DFT results

## CuBiH4 (space group Cmmm), pressure: 2 GPa
rev-vdW-DF2 results
atomic volume: 11 Å3/atom